| compound | case | theory | remark | lasting energy change of the relaxed slab holding the Ne and whatever left it, at rest, relative to the untouched slab and the free projectile [eV] |
|---|---|---|---|---|
| F-terminated Si(100)-(2×1) (one F per dimer atom) | one impact of a neutral 25 eV Ne atom, straight down the normal, aimed 1.31 Å off the Si atom sitting 2.5 Å below the top and 0.63 Å off the Si atom sitting 3.9 Å below the top, slab at 0 K | DFT-r2SCAN | not checked against measurements; not converged with the k-mesh; one trajectory, not a mean | 7.11 |